Simulation summary

According to DFT-PBEsol, BeHg4S5 (I-4) (remark: doubtful: the gap is so narrow that the bands may be inverted) has a mean electron mass of 0.04 electron masses.
According to DFT-r2SCAN, lithium barium zirconium selenide (Li$_2$Ba$_2$ZrSe$_5$) (C2/m) has a mean electron mass of 0.52 electron masses.
According to DFT (LDA), Mg$_5$SSe$_3$Te (R3m) has a mean electron mass of 0.18 electron masses.
At the optB88-vdW level, calcium lead selenide (CaPbSe$_2$) (R-3m) shows a mean electron mass of 0.21 electron masses.
At the r2SCAN+D4 level, F$_2$LiO$_4$Sb$_3$ (Amm2) (remark: doubtful) shows a mean electron mass of 0.67 electron masses.
According to optPBE-vdW, scandium lutetium oxide (Sc$_3$LuO$_6$) (P3m1) has a mean electron mass of 1.17 electron masses.
According to DFT-r2SCAN, Hf$_2$O$_8$SiSn (Immm) has a mean electron mass of 0.42 electron masses.
At the r2SCAN+D4 level, BiO$_6$SbSr$_2$ (R-3) shows a mean electron mass of 0.48 electron masses.
At the DFT-r2SCAN level, RbB2NbO6 (R-3) (remark: doubtful) shows a mean electron mass of 1.06 electron masses.
At the HISS level, cadmium mercury zinc telluride (Cd$_2$HgZnTe$_4$) (P3m1) shows a mean electron mass of 0.09 electron masses.
According to DFT-r2SCAN, AuCuLiPSe$_4$ (I-4) has a mean electron mass of 0.14 electron masses.
At the r2SCAN+D3(BJ) level, AuCdNaS$_2$Se$_2$Si (P1) shows a mean electron mass of 0.30 electron masses.
According to SCAN+rVV10, BeSb$_2$Si (I-42d) has a mean electron mass of 0.30 electron masses.
According to DFT-r2SCAN, Ba4BiTe2Br (I4/mmm) (remark: doubtful) has a mean electron mass of 0.38 electron masses.
According to DFT-r2SCAN, bismuth gold telluride (BiAuTe$_2$) (R-3m) has a mean electron mass of 0.20 electron masses.
According to DFT-HSE06, AlBSe$_4$Zn (I-4) has a mean electron mass of 0.22 electron masses.
At the DFT-HSE06 level, AlAs$_3$In$_3$Sb (Pm) shows a mean electron mass of 0.04 electron masses.
At the DFT-r2SCAN level, Cu2GaAlSeS3 (P1) shows a mean electron mass of 0.20 electron masses.
According to r2SCAN+D3(BJ), Pt$_2$S$_8$Se$_2$Sn$_3$ (P3m1) has a mean electron mass of 0.48 electron masses.
At the DFT-HSE06 level, Tl7InS4 (P3m1) shows a mean electron mass of 0.25 electron masses.
According to r2SCAN+D3(BJ)-ATM, CaTa2O6 (C2/m) has a mean electron mass of 1.21 electron masses.
According to DFT-HSE06, IrAlF6 (R-3) has a mean electron mass of 2.28 electron masses.
According to DFT-r2SCAN, MgZn3O2S2 (C2) has a mean electron mass of 0.22 electron masses.
At the WC level, potassium lithium phosphide (K$_2$LiP) (R3m) shows a mean electron mass of 0.16 electron masses.